Simulation summary

[CCSD(T)//ωB97X-D3(BJ)] e + SiHCl2 → H + SiCl2+ + 2e (dissociative ionization, gas phase) (remark: not checked against measurements): thermochemical threshold Eth(0 K) = 11.61 eV
[HSE06] Li4RhH5 (I4/mmm), r2SCAN structure: ρ₀λ product along a (constant mean free path approximation) = 21.4 ×10⁻¹⁶ Ω m², (ρ₀λ)_c, constant mean free path = 16.5 ×10⁻¹⁶ Ω m², constant-mean-free-path ρλ (harmonic mean over the three principal axes) = 19.5 ×10⁻¹⁶ Ω m²
[LC-ωPBE] Si DB with three C nearest neighbours near the interface of SiO2/4H-SiC, polar faces, 0.8 Å into the 4H-SiC from interface 1, the Si face, (0001), of 4H-SiC against SiO2, total charge 0, reaction: Si• + HCl → Si-Cl + H (remark: one path at one site in one model; the released atom ends up bonded, not free; an end point may not be fully relaxed; the reactants have a lower arrangement; not checked against measurements): barrier for the forward reaction = 1.64 eV, reaction energy (negative = exothermic) = -1.23 eV
[harmonic transition-state theory on RPBE//rev-vdW-DF2] the reaction CH3N(CH2)CH3* → N(CH3)2* + CH2* on Al-terminated θ-CuAl2(001): base-10 logarithm of the forward reaction rate constant in s⁻¹ at 200 °C = 3.3, base-10 logarithm of the forward reaction rate constant in s⁻¹ at 300 °C = 5.1, base-10 logarithm of the forward reaction rate constant in s⁻¹ at 400 °C = 6.5, log10 of the site-normalized backward rate constant in s⁻¹ at unit coverages, 300 °C = -3.9
[r2SCAN+rVV10] a-Si3N4 surface at coverages of 4.3 nm⁻² for NH2 and 4.3 nm⁻² for NH, surface Si atom (bonded to 4 N; 2.6 Å below the surface's top heavy atom; one of 12 alike) (remark: one small patch, and a learned potential made the glass; the surface is metastable, as it has a lower form): distance from Si to its nearest bonded N neighbour = 1.71 Å, maximum Si–N bond length = 1.78 Å
[detailed balance with unit sticking on rev-vdW-DF2] H2* on Si-terminated HfSi(210) (cell axes b < c < a) (remark: this method missed its lab check on binding energies): log10(kd/s⁻¹) for desorption at 200 °C = 11.0, log10(kd/s⁻¹) for desorption at 300 °C = 11.6, log10(kd/s⁻¹) for desorption at 400 °C = 11.9
[r2SCAN-D4/SMD//B3LYP-D4 with 12 explicit outer waters] aqueous protolytic equilibrium [Cu(C2H3N3)(H2O)5]²⁺ ⇄ [Cu(C2H2N3)(H2O)5]⁺ + H⁺, ligand, in any protonation state: 1,2,4-triazole (remark: the same calculation in ωB97M-V/SMD missed its lab check; the method's mean absolute error on like measurements is 2.6 log units): −log₁₀ Ka (T = 25 °C) = 2.7
[r2SCAN] excess Ta atom in non-crystalline Ta50Si20N30, atom relaxed after insertion at the largest voids, unweighted mean over sites (remark: a learned potential made the glass): Ta Bader charge in the transition state for the lowest-barrier migration hop = 0.93 e, Ta Bader volume in the transition state for the lowest-barrier migration hop = 15.1 Å^3, magnetic moment of Ta at the saddle point of the lowest-barrier hop = 0.0 μB, dNN(Ta) at the saddle point of the lowest-barrier hop = 2.16 Å
[ωB97M-V//ωB97X-D3(BJ)] gaseous ZrF4(PMe3), name: tetrafluoro(trimethylphosphine)zirconium (remark: not checked against measurements; the ion is at best metastable): vertical detachment energy of the anion = 0.88 eV
[HSE06 on r2SCAN geometries] amorphous indium gallium zinc oxide with an atomic ratio of In:Ga:Zn = 2:1:1, Zn atom (bonded to 4 O; 2.56 Å from the defect) at interstitial H (charge -1; as a hydroxyl; nearest metals Zn at 2.5 Å, Zn at 2.6 Å, In at 2.6 Å, In at 2.8 Å and Ga at 2.8 Å) (remark: such values missed their lab check; a learned potential made the glass; metals trap two of the electrons, and in HSE06 such forms are almost never as stable as charge +1; includes a lasting rearrangement of the glass; the sign means little, as η is near 1): ⁶⁷Zn NMR quadrupolar coupling parameter C_Q = -10.0 MHz
[HSE06] diamond cubic Si (Fd-3m), Pt on Si's site, charge -1, spin 1/2, about C1 symmetry, nucleus: Si with 1 Pt at 2.34 Å and 3 Si at 2.34 to 2.38 Å, 2.34 Å from the atom with the most spin (remark: not the lowest state that a search found; the ground state is unsure): net spin within the atom's Voronoi cell = 0.177 electrons, s-projected spin magnetization within the atom's PAW sphere = 0.015 electrons, p-orbital spin population in the atom's PAW sphere = 0.059 electrons, integrated d spin density inside the atomic PAW sphere = 0.001 electrons
[B2GP-PLYP-D3(BJ)//ωB97X-D3(BJ)] gaseous TiF2(NH2), name: amidodifluorotitanium (remark: not checked against measurements; a ground state's spin is unsure): adiabatic EA = 0.39 eV, vertical detachment energy of the anion = 0.81 eV
[ωB97X-D3(BJ)] gas-phase reaction Ru(EtCp)(dmpd) + Si(OH)4 → Ru(OSi(OH)3)(dmpd) + EtCpH, second reactant: a molecular model of a silanol, in a model with no Si-H; surface modeled: silica; EtCpH: 1-ethylcyclopentadiene, dmpd: 2,4-dimethylpentadienyl: length of the reacting Ru–C bond in the first reactant = 2.18 Å, Mayer bond order (MBO) of the reactive Ru–C bond in the first reactant = 2.23, q(Ru) (Hirshfeld, reactant 1) = 0.34 e, d(H–O) of the reacting bond in the second reactant = 0.96 Å, Mayer's bond order for the reacting hydrogen-oxygen bond in the second-listed reactant = 0.94
[HSE06 on r2SCAN geometries] SiC (No. 186), (0001) stacking fault (1,2), polytype 4H (Ramsdell), Zhdanov stacking sequence running towards the Si face (remark: not checked against measurements): planar fault energy = 13.4 mJ/m²
[ωB97X-D3(BJ)] an intermediate of the gas-phase ligand exchange Hf(CH3O)4 + AlH3 → HfH(CH3O)3 + AlH2(CH3O), singlet, with both the old and the new bonds: Hf-O bond length (bond that breaks during the reaction) = 2.12 Å, MBO(Hf–O) for the bond broken during the reaction = 0.53, Al-H bond length (bond that breaks during the reaction) = 1.66 Å, MBO(Al–H) for the bond broken during the reaction = 0.63, d(Hf–H) for the bond formed by the reaction = 2.14 Å, MBO of the Hf–H bond that forms in the reaction = 0.30
[DD-PBE0] substitutional fluorine impurity (F_O) in amorphous In-Ga-Zn-O of composition In:Ga:Zn = 3:1:2, at the oxygen site whose three bonds to indium measured 2.07, 2.13 and 2.15 Å before defect formation (remark: a learned potential made the glass; not checked against measurements; one site in one model; the ion has left its site, so it's more like an interstitial near a neutral vacancy): (+/−) thermodynamic transition level below the conduction band edge = -0.63 eV
[rev-vdW-DF2] Nb(N(CH3)2)2 adsorbed on the Si-terminated NbSi2(10-12) surface: shortest Nb–Si bond length between adsorbate and surface = 2.52 Å, nearest-neighbour distance from adsorbate Nb to surface Nb = 3.17 Å, shortest N–Si bond length between adsorbate and surface = 1.85 Å, length of the Nb–N bond in the adsorbed state = 2.43 Å, maximum C-N bond length within the adsorbate = 1.48 Å
[DLPNO-CCSD(T)/CBS//B3LYP-D4 plus ωB97M-V/SMD solvation] aqueous SiH3-Br + HF reaction (Si-Br cleavage), explicit solvation by 3 further H2O, 1 mol dm⁻³ etchant, by an associative mechanism (remark: this method missed its lab check; no saddle was found, so a constrained structure stands in for it): ΔG_TS2 relative to the free reactants (Si-Br breaking, T = 25 °C) = 21.2 kJ mol⁻¹
[RPBE//rev-vdW-DF2] decomposition of adsorbed SiHBr2 to adsorbed SiHBr and adsorbed Br on the silicon-terminated (10-11) face of hexagonal MoSi2 (remark: the surface itself rearranges; an earlier saddle may be higher): forward activation barrier from the adsorbed reactant = 0.19 eV
[r2SCAN+rVV10] Al5 cluster on Mo(110), lowest-energy flat-lying configuration: smallest Al-Al separation within the cluster = 2.65 Å, closest contact with a surface Mo atom = 2.60 Å, net Bader charge of the cluster = 1.97 e, sum of the Hirshfeld spin moments of the cluster atoms = 0.0 μB, adhesion energy relative to the free cluster frozen in its supported geometry (positive = bound) = 13.89 eV
[r2SCAN ΔSCF on r2SCAN+rVV10 geometries] clean Si0.5Ge0.5(100)-p(2×2) with buckled dimers, C atom (in C4H10Al; bonded to 3 H and C; one of 2 alike) of reacted AlEt3 (split into C4H10Al (on Ge) and C2H5 (on Si)), 0.82 nm⁻² coverage (remark: not checked against measurements; one random arrangement of the alloy; other products may be lower): C 1s core-level shift (CLS) referenced to the C atom with 3 H and one C as neighbors in an isolated triethylaluminum (TEA) molecule = -0.93 eV, initial-state part of the C 1s shift (relative to C bonded to 3 H and C in gaseous AlEt3) = 0.82 eV, final-state (screening) part of the C 1s shift (relative to C bonded to 3 H and C in gaseous AlEt3) = -1.75 eV
[RPBE//r2SCAN+rVV10] hydroxylated anatase TiO2(001), with 4.7 terminal OH per nm², etch step HBr(g) → Br (on 1 Ti) + H (on 1 O) (HBr splitting its H-Br bond, starting over Ti and O), 1.28 nm² surface cell (remark: not checked against measurements): reaction barrier with respect to the adsorbed reactant = 0.29 eV, transition-state energy relative to the separated reactants = 0.39 eV, Ea,rev = 0.21 eV, effective barrier, defined as the largest rise from any state to a later state = 0.39 eV
[ωB97X-D3(BJ)] the transition state of the gas-phase ligand exchange Zn(C2H5)2 + Si2H6 → ZnH(C2H5) + CH3CH2SiH2SiH3, singlet path: absolute value of the imaginary frequency = 354 cm⁻¹, length of the extra zinc-silicon bond connecting the two reaction partners = 2.45 Å, Zn-Si Mayer bond order (extra bond between the reactants) = 0.36, sum of Hirshfeld charges on the atoms of the first reactant = 0.11 e
[r2SCAN] O vacancy with added F near the interface of SiO2 on Si0.75Ge0.25(001) strained to Si, z = 1.8 Å into amorphous SiO2, with z = 0 at interface 1 (remark: one site in one model; its depth differs with its charge; the same calculation in HSE06 missed its lab check): E(+1/0) − EV, with EV of Si0.75Ge0.25 = 0.27 eV